Relaxed structures from a DFT study of In on Si's site at the Frank partial of vacancy type in Si (Fd-3m)

They can include metastable forms and reference structures, such as a clean host or a free molecule. Learned potentials proposed many of the starting structures, and made any amorphous part.

The defect in the dipole's cell (InSi615, charge -1), relaxed in r2SCAN:
616
Lattice="21.269 -20.057 -2.2998 19.0102 20.057 1.6686 0 0 15.3992" pbc="T T T"
Si 31.868 -7.064 -0.557
Si 34.036 -6.039 -0.582
Si 34.037 -3.638 -0.594
Si 29.584 -3.115 -0.584
Si 36.28 -2.785 -0.616
Si 23.001 -13.382 -0.359
Si 23.031 -11.03 -0.364
Si 29.718 -10.598 -0.446
Si 25.259 -10.155 -0.392
Si 25.291 -7.795 -0.392
Si 20.735 -7.298 -0.357
Si 27.48 -6.785 -0.429
Si 20.726 -4.992 -0.353
Si 27.508 -4.405 -0.415
Si 22.924 -4.215 -0.362
Si 18.593 -1.137 -0.368
Si 18.442 -17.276 -0.335
Si 20.715 -16.523 -0.344
Si 20.746 -14.173 -0.339
Si 16.19 -13.32 -0.301
Si 16.203 -10.959 -0.293
Si 18.483 -10.341 -0.328
Si 18.497 -8.023 -0.336
Si 14.018 -6.885 -0.292
Si 14.035 -4.551 -0.329
Si 16.34 -4.172 -0.344
Si 22.727 -1.937 -0.308
Si 11.761 -9.72 -0.194
Si 11.729 -7.332 -0.163
Si 24.828 -1.115 -0.244
Si 24.777 1.153 -0.166
Si 7.36 -6.057 -0.083
Si 7.394 -3.639 -0.041
Si 9.663 -2.889 -0.046
Si 2.824 -0.382 0.045
Si 27.035 1.423 -0.039
Si 7.317 0.437 0.132
Si 9.55 -0.351 0.242
Si 30.752 0.484 0.958
Si 32.943 -0.391 1.184
Si 30.717 -3.908 1.345
Si 32.885 -2.841 1.321
Si 13.176 -1.371 1.277
Si 39.707 -0.378 1.309
Si 37.461 0.396 1.286
Si 30.631 2.933 1.348
Si 30.725 -6.332 1.361
Si 15.454 -1.141 1.433
Si 32.896 3.664 1.364
Si 32.928 6.077 1.409
Si 26.372 -13.257 1.538
Si 26.399 -10.881 1.526
Si 28.579 -9.882 1.484
Si 28.615 -7.495 1.478
Si 24.125 -7.13 1.539
Si 26.312 -3.837 1.531
Si 15.428 1.124 1.53
Si 28.557 7.347 1.491
Si 28.523 9.734 1.521
Si 21.865 -17.287 1.578
Si 24.123 -16.489 1.571
Si 17.323 -14.123 1.616
Si 24.145 -14.127 1.562
Si 19.599 -13.422 1.591
Si 19.627 -11.083 1.592
Si 21.88 -10.313 1.566
Si 15.111 -10.097 1.64
Si 21.899 -7.979 1.563
Si 15.108 -7.753 1.627
Si 17.397 -7.243 1.593
Si 17.418 -4.945 1.582
Si 24.128 -4.8 1.552
Si 19.635 -4.226 1.576
Si 12.965 -3.659 1.595
Si 19.607 -1.92 1.567
Si 21.749 -1.15 1.627
Si 17.535 1.948 1.603
Si 26.254 4.563 1.646
Si 26.267 6.897 1.613
Si 24.084 10.975 1.616
Si 24.096 13.337 1.626
Si 12.837 -10.651 1.713
Si 26.036 -1.543 1.685
Si 21.701 1.151 1.679
Si 17.359 4.227 1.678
Si 23.949 4.178 1.657
Si 12.775 4.421 1.74
Si 19.559 5.003 1.668
Si 19.549 7.31 1.676
Si 14.992 7.81 1.715
Si 21.789 8.035 1.654
Si 15.023 10.17 1.719
Si 21.802 10.354 1.65
Si 17.252 11.044 1.688
Si 17.28 13.397 1.687
Si 19.537 14.186 1.665
Si 19.565 16.537 1.672
Si 21.839 17.29 1.663
Si 8.414 -7.003 1.825
Si 10.658 -6.374 1.788
Si 10.662 -3.955 1.836
Si 23.847 1.907 1.777
Si 12.804 6.799 1.755
Si 10.572 10.593 1.766
Si 3.979 -3.554 1.912
Si 6.249 -2.805 1.901
Si 27.611 0.184 1.867
Si 3.999 2.8 1.946
Si 10.694 3.145 1.934
Si 6.233 3.66 1.936
Si 6.244 6.055 1.911
Si 8.422 7.056 1.878
Si 6.199 -0.391 2.03
Si 3.963 0.406 1.981
Si 10.567 0.679 2.223
In 29.77 -0.728 3.012
Si 12.604 -0.122 3.144
Si 34.036 -3.633 3.243
Si 36.275 -2.782 3.233
Si 36.305 -0.387 3.194
Si 34.063 0.41 3.156
Si 31.858 -7.051 3.299
Si 34.03 -6.034 3.267
Si 29.553 -3.309 3.296
Si 34.027 2.826 3.281
Si 36.3 3.569 3.265
Si 29.632 3.962 3.346
Si 29.716 -10.594 3.405
Si 27.461 -6.834 3.418
Si 27.474 -4.48 3.435
Si 16.45 -1.903 3.379
Si 14.22 1.581 3.45
Si 29.627 6.382 3.392
Si 31.87 7.019 3.352
Si 18.441 -17.278 3.515
Si 20.714 -16.526 3.506
Si 20.743 -14.176 3.511
Si 22.998 -13.388 3.491
Si 23.026 -11.038 3.486
Si 18.486 -10.338 3.522
Si 25.252 -10.172 3.457
Si 18.501 -8.02 3.514
Si 25.278 -7.819 3.457
Si 20.739 -7.295 3.494
Si 20.731 -4.989 3.497
Si 14.035 -4.551 3.521
Si 16.34 -4.172 3.506
Si 22.931 -4.213 3.488
Si 18.591 -1.138 3.482
Si 18.539 1.162 3.532
Si 25.179 7.766 3.543
Si 25.174 10.111 3.533
Si 27.447 10.666 3.462
Si 16.196 -13.314 3.551
Si 16.206 -10.955 3.558
Si 14.018 -6.885 3.557
Si 22.755 -1.934 3.559
Si 24.864 -1.117 3.632
Si 20.681 1.934 3.591
Si 27.329 3.654 3.565
Si 13.974 3.867 3.639
Si 20.653 4.239 3.588
Si 16.163 4.82 3.613
Si 22.873 4.955 3.581
Si 16.159 7.148 3.632
Si 22.89 7.254 3.575
Si 18.386 7.995 3.605
Si 18.403 10.328 3.607
Si 13.881 10.892 3.649
Si 20.658 11.097 3.58
Si 13.905 13.271 3.641
Si 20.683 13.436 3.584
Si 16.134 14.14 3.615
Si 22.961 14.139 3.559
Si 16.154 16.504 3.609
Si 18.414 17.301 3.599
Si 11.76 -9.72 3.656
Si 11.729 -7.332 3.687
Si 24.855 1.149 3.724
Si 11.668 7.494 3.692
Si 11.704 9.883 3.689
Si 7.36 -6.057 3.766
Si 7.393 -3.639 3.808
Si 9.662 -2.889 3.803
Si 27.137 1.355 3.823
Si 9.562 6.324 3.803
Si 2.825 -0.382 3.895
Si 0.579 0.392 3.871
Si 7.368 2.875 3.865
Si 9.549 3.893 3.852
Si 7.314 0.438 3.981
Si 9.548 -0.35 4.09
Si 13.176 -1.371 5.126
Si 33.014 -0.404 5.107
Si 37.457 0.394 5.132
Si 30.832 0.457 5.07
Si 30.744 -3.945 5.203
Si 32.903 -2.854 5.172
Si 39.705 -0.378 5.154
Si 32.904 3.676 5.23
Si 28.579 -9.884 5.341
Si 28.615 -7.498 5.335
Si 30.735 -6.354 5.252
Si 15.453 -1.14 5.282
Si 30.642 2.943 5.264
Si 32.935 6.086 5.263
Si 28.557 7.347 5.337
Si 21.866 -17.288 5.428
Si 24.124 -16.49 5.421
Si 24.145 -14.127 5.413
Si 19.602 -13.421 5.442
Si 26.372 -13.257 5.39
Si 19.627 -11.083 5.443
Si 26.399 -10.882 5.378
Si 21.88 -10.315 5.416
Si 21.898 -7.982 5.415
Si 17.397 -7.243 5.442
Si 24.124 -7.138 5.391
Si 17.418 -4.946 5.431
Si 24.12 -4.809 5.407
Si 19.635 -4.226 5.425
Si 26.309 -3.868 5.383
Si 12.965 -3.659 5.444
Si 19.603 -1.921 5.417
Si 15.427 1.126 5.38
Si 28.522 9.735 5.369
Si 17.326 -14.122 5.468
Si 15.112 -10.096 5.491
Si 15.108 -7.752 5.477
Si 21.744 -1.15 5.475
Si 21.696 1.151 5.524
Si 17.534 1.948 5.452
Si 17.358 4.228 5.528
Si 23.951 4.18 5.506
Si 26.259 4.553 5.484
Si 19.558 5.004 5.516
Si 26.269 6.89 5.458
Si 19.548 7.311 5.525
Si 21.788 8.036 5.502
Si 21.801 10.355 5.499
Si 17.251 11.044 5.537
Si 24.083 10.976 5.465
Si 24.096 13.338 5.475
Si 17.28 13.397 5.535
Si 19.536 14.187 5.513
Si 19.565 16.538 5.521
Si 21.839 17.291 5.512
Si 12.838 -10.647 5.564
Si 10.658 -6.374 5.637
Si 26.086 -1.575 5.553
Si 23.841 1.91 5.622
Si 12.774 4.422 5.588
Si 12.803 6.799 5.604
Si 14.992 7.81 5.564
Si 15.023 10.17 5.567
Si 10.567 10.602 5.62
Si 8.414 -7.002 5.675
Si 10.662 -3.955 5.686
Si 6.249 -2.804 5.75
Si 8.421 7.058 5.729
Si 3.979 -3.554 5.761
Si 27.709 0.13 5.842
Si 3.964 0.406 5.831
Si 3.998 2.8 5.795
Si 10.693 3.146 5.783
Si 6.233 3.661 5.786
Si 6.243 6.056 5.761
Si 6.199 -0.39 5.88
Si 10.565 0.68 6.071
Si 29.732 -0.652 6.829
Si 12.6 -0.122 6.992
Si 34.137 0.406 7.031
Si 34.04 -6.046 7.12
Si 34.045 -3.648 7.093
Si 29.603 -3.134 7.096
Si 36.285 -2.788 7.086
Si 36.357 -0.394 7.069
Si 34.044 2.822 7.134
Si 36.31 3.571 7.119
Si 31.873 -7.077 7.166
Si 16.448 -1.903 7.228
Si 29.629 3.993 7.206
Si 29.625 6.403 7.247
Si 31.871 7.023 7.203
Si 23.002 -13.382 7.342
Si 23.032 -11.03 7.337
Si 29.718 -10.6 7.259
Si 25.26 -10.157 7.308
Si 25.292 -7.797 7.308
Si 20.736 -7.298 7.344
Si 27.483 -6.791 7.27
Si 20.726 -4.991 7.349
Si 27.517 -4.412 7.283
Si 22.926 -4.215 7.34
Si 18.59 -1.137 7.331
Si 14.215 1.582 7.297
Si 27.447 10.667 7.311
Si 18.45 -17.277 7.368
Si 20.721 -16.523 7.358
Si 20.748 -14.172 7.362
Si 16.188 -13.324 7.401
Si 16.201 -10.962 7.408
Si 18.482 -10.342 7.373
Si 18.498 -8.024 7.365
Si 14.018 -6.884 7.407
Si 14.034 -4.55 7.371
Si 16.339 -4.172 7.355
Si 22.758 -1.934 7.401
Si 18.539 1.163 7.38
Si 20.681 1.934 7.438
Si 27.324 3.67 7.417
Si 20.652 4.24 7.436
Si 22.871 4.958 7.428
Si 22.889 7.256 7.423
Si 25.179 7.765 7.387
Si 25.174 10.11 7.38
Si 20.657 11.098 7.428
Si 20.683 13.437 7.433
Si 22.96 14.14 7.408
Si 18.414 17.301 7.448
Si 11.76 -9.718 7.507
Si 11.729 -7.33 7.537
Si 24.87 -1.118 7.468
Si 13.973 3.868 7.488
Si 16.161 4.822 7.462
Si 16.158 7.149 7.48
Si 11.669 7.494 7.542
Si 18.385 7.996 7.453
Si 11.704 9.883 7.539
Si 18.403 10.329 7.456
Si 13.881 10.892 7.497
Si 13.905 13.27 7.486
Si 16.134 14.14 7.463
Si 16.154 16.505 7.456
Si 7.36 -6.055 7.615
Si 24.837 1.149 7.565
Si 7.393 -3.638 7.657
Si 9.663 -2.889 7.652
Si 2.824 -0.382 7.743
Si 0.577 0.392 7.72
Si 27.117 1.377 7.708
Si 7.369 2.875 7.714
Si 9.55 3.893 7.702
Si 9.562 6.324 7.653
Si 7.317 0.438 7.83
Si 9.55 -0.349 7.94
Si 30.728 0.356 8.801
Si 32.974 -0.421 8.906
Si 30.735 -3.883 9.033
Si 32.916 -2.86 9.018
Si 13.171 -1.369 8.975
Si 39.725 -0.38 9.016
Si 37.486 0.395 8.998
Si 30.725 -6.317 9.077
Si 15.448 -1.14 9.129
Si 30.622 2.903 9.08
Si 32.892 3.652 9.073
Si 32.923 6.072 9.111
Si 26.375 -13.254 9.239
Si 26.401 -10.877 9.228
Si 28.581 -9.877 9.188
Si 28.617 -7.486 9.183
Si 24.125 -7.134 9.24
Si 26.315 -3.857 9.229
Si 15.421 1.126 9.226
Si 28.553 7.356 9.191
Si 28.521 9.741 9.221
Si 21.872 -17.287 9.279
Si 24.127 -16.488 9.271
Si 17.323 -14.126 9.317
Si 24.148 -14.124 9.263
Si 19.6 -13.423 9.292
Si 19.626 -11.084 9.292
Si 21.88 -10.314 9.266
Si 15.109 -10.098 9.34
Si 21.899 -7.981 9.264
Si 15.106 -7.754 9.327
Si 17.395 -7.244 9.292
Si 17.415 -4.946 9.281
Si 24.124 -4.807 9.253
Si 19.632 -4.227 9.275
Si 12.964 -3.658 9.294
Si 19.606 -1.921 9.263
Si 21.748 -1.15 9.32
Si 17.526 1.95 9.296
Si 26.251 4.564 9.337
Si 26.265 6.899 9.308
Si 21.785 8.039 9.35
Si 21.8 10.357 9.347
Si 24.082 10.977 9.312
Si 24.096 13.339 9.323
Si 12.836 -10.651 9.413
Si 26.069 -1.569 9.403
Si 21.693 1.151 9.37
Si 17.356 4.229 9.376
Si 23.946 4.184 9.354
Si 12.775 4.422 9.439
Si 19.556 5.006 9.363
Si 19.546 7.313 9.373
Si 14.992 7.81 9.414
Si 15.023 10.17 9.416
Si 17.252 11.044 9.386
Si 17.28 13.397 9.384
Si 19.537 14.186 9.363
Si 19.565 16.537 9.37
Si 21.839 17.29 9.362
Si 8.413 -6.999 9.524
Si 10.657 -6.373 9.487
Si 10.661 -3.954 9.536
Si 23.837 1.913 9.466
Si 12.803 6.8 9.455
Si 10.574 10.584 9.481
Si 3.979 -3.554 9.611
Si 6.25 -2.804 9.6
Si 4 2.8 9.645
Si 10.694 3.146 9.633
Si 6.234 3.66 9.637
Si 6.244 6.054 9.612
Si 8.422 7.054 9.581
Si 6.201 -0.391 9.729
Si 27.687 0.136 9.698
Si 3.966 0.406 9.679
Si 10.567 0.68 9.923
Si 29.713 -0.667 10.657
Si 12.603 -0.122 10.845
Si 34.048 -3.647 10.947
Si 36.284 -2.787 10.935
Si 36.328 -0.393 10.9
Si 34.088 0.402 10.857
Si 31.86 -7.046 11.004
Si 34.038 -6.042 10.968
Si 29.591 -3.135 10.952
Si 34.036 2.817 10.981
Si 36.307 3.567 10.967
Si 29.623 3.971 11.042
Si 29.717 -10.593 11.107
Si 27.483 -6.788 11.12
Si 27.509 -4.41 11.134
Si 16.444 -1.903 11.074
Si 14.22 1.581 11.15
Si 29.623 6.391 11.088
Si 31.868 7.018 11.052
Si 18.449 -17.279 11.215
Si 20.72 -16.524 11.205
Si 20.747 -14.173 11.211
Si 23.002 -13.382 11.19
Si 16.186 -13.325 11.25
Si 23.032 -11.029 11.186
Si 18.482 -10.342 11.222
Si 25.26 -10.155 11.157
Si 18.497 -8.024 11.214
Si 25.293 -7.795 11.157
Si 20.736 -7.298 11.193
Si 20.727 -4.991 11.196
Si 14.033 -4.551 11.22
Si 16.337 -4.173 11.205
Si 22.927 -4.214 11.187
Si 18.584 -1.137 11.174
Si 18.526 1.163 11.223
Si 25.174 7.773 11.235
Si 25.172 10.116 11.229
Si 27.445 10.672 11.161
Si 16.2 -10.963 11.257
Si 14.017 -6.885 11.257
Si 22.75 -1.934 11.251
Si 24.86 -1.114 11.32
Si 20.664 1.936 11.277
Si 27.317 3.673 11.264
Si 13.974 3.866 11.338
Si 20.648 4.243 11.284
Si 16.162 4.821 11.313
Si 22.865 4.962 11.276
Si 16.159 7.148 11.331
Si 22.885 7.26 11.271
Si 18.386 7.995 11.304
Si 18.404 10.328 11.306
Si 20.658 11.097 11.279
Si 13.911 13.266 11.341
Si 20.684 13.436 11.283
Si 16.139 14.137 11.316
Si 22.961 14.139 11.258
Si 16.159 16.5 11.31
Si 18.419 17.299 11.301
Si 11.759 -9.719 11.356
Si 11.728 -7.331 11.387
Si 24.826 1.151 11.412
Si 11.671 7.488 11.398
Si 11.709 9.875 11.398
Si 13.884 10.888 11.35
Si 7.359 -6.056 11.467
Si 7.393 -3.638 11.508
Si 9.662 -2.889 11.503
Si 9.563 6.322 11.505
Si 2.836 -0.383 11.595
Si 0.596 0.393 11.573
Si 27.104 1.382 11.561
Si 7.369 2.874 11.565
Si 9.55 3.891 11.553
Si 7.315 0.437 11.681
Si 9.549 -0.35 11.791
Si 30.731 0.359 12.622
Si 13.177 -1.371 12.827
Si 32.973 -0.419 12.758
Si 37.477 0.394 12.83
Si 30.721 -6.309 12.931
Si 30.728 -3.871 12.894
Si 32.913 -2.857 12.869
Si 39.72 -0.379 12.852
Si 30.619 2.901 12.923
Si 32.889 3.651 12.922
Si 28.58 -9.873 13.037
Si 28.616 -7.482 13.034
Si 15.455 -1.14 12.982
Si 32.922 6.07 12.96
Si 28.551 7.356 13.033
Si 21.867 -17.287 13.129
Si 24.124 -16.488 13.121
Si 24.146 -14.124 13.112
Si 19.599 -13.423 13.14
Si 26.373 -13.253 13.089
Si 19.626 -11.084 13.141
Si 26.401 -10.876 13.077
Si 21.88 -10.313 13.115
Si 21.899 -7.981 13.113
Si 17.395 -7.245 13.141
Si 24.125 -7.133 13.089
Si 17.415 -4.947 13.13
Si 24.122 -4.805 13.103
Si 19.632 -4.228 13.124
Si 26.31 -3.852 13.082
Si 12.965 -3.659 13.144
Si 19.592 -1.922 13.108
Si 15.429 1.125 13.08
Si 28.521 9.74 13.067
Si 17.323 -14.126 13.165
Si 15.109 -10.098 13.189
Si 15.106 -7.754 13.176
Si 21.73 -1.149 13.163
Si 21.665 1.151 13.209
Si 17.536 1.948 13.153
Si 17.357 4.227 13.227
Si 23.939 4.188 13.2
Si 26.244 4.576 13.18
Si 19.558 5.004 13.216
Si 26.261 6.907 13.153
Si 19.548 7.311 13.225
Si 21.787 8.036 13.203
Si 21.801 10.355 13.199
Si 17.254 11.042 13.238
Si 24.083 10.976 13.165
Si 24.095 13.338 13.175
Si 17.284 13.395 13.236
Si 19.539 14.185 13.214
Si 19.568 16.536 13.222
Si 21.842 17.29 13.213
Si 12.836 -10.65 13.262
Si 10.658 -6.374 13.337
Si 26.063 -1.564 13.252
Si 23.799 1.919 13.296
Si 12.777 4.416 13.29
Si 12.807 6.792 13.306
Si 14.994 7.808 13.265
Si 15.026 10.168 13.269
Si 10.568 10.603 13.324
Si 8.414 -7.003 13.375
Si 10.662 -3.954 13.386
Si 8.422 7.058 13.43
Si 3.98 -3.555 13.462
Si 6.25 -2.805 13.451
Si 27.674 0.147 13.541
Si 3.967 0.407 13.534
Si 4 2.801 13.496
Si 10.695 3.143 13.483
Si 6.234 3.661 13.487
Si 6.245 6.056 13.462
Si 6.202 -0.391 13.582
Si 10.567 0.678 13.773
Si 29.71 -0.635 14.488
Si 36.342 -0.393 14.739
Si 12.604 -0.122 14.694
Si 34.11 0.401 14.703
Si 34.036 2.815 14.827
Si 36.304 3.566 14.812
Si 16.451 -1.902 14.928
Si 29.618 3.99 14.88
Si 29.619 6.4 14.932
Si 31.867 7.019 14.9
Si 14.22 1.58 15
Si 27.447 10.666 15.013
Si 18.542 1.163 15.082
Si 20.684 1.933 15.143
Si 27.31 3.7 15.104
Si 20.652 4.24 15.137
Si 22.87 4.957 15.132
Si 22.889 7.255 15.125
Si 25.178 7.767 15.092
Si 25.173 10.112 15.082
Si 20.659 11.096 15.131
Si 20.684 13.435 15.135
Si 22.961 14.138 15.109
Si 18.417 17.3 15.149
Si 13.976 3.865 15.19
Si 16.163 4.82 15.164
Si 16.16 7.147 15.182
Si 11.67 7.49 15.24
Si 18.387 7.994 15.156
Si 11.707 9.878 15.236
Si 18.404 10.327 15.158
Si 13.883 10.89 15.199
Si 13.909 13.269 15.191
Si 16.137 14.139 15.163
Si 16.157 16.502 15.16
Si 0.577 0.393 15.422
Si 7.369 2.874 15.414
Si 9.55 3.891 15.401
Si 9.563 6.322 15.352
